DFT results

O vacancy near the interface of nitrided SiO2 on 4H-SiC(11-20), 2.6 Å into the amorphous SiO2 from interface 1, at a site bonded to 2 Si | TASK (remark: one site in one model; a metastable level in HSE06; its rebonding leaves an atom further out short of a bond; not converged with the cell's size; a charge may be bound only by the small cell; the same calculation in HSE06 missed its lab check) | transition level above valence band of 4H-SiC (+2/+1) 0.72 eV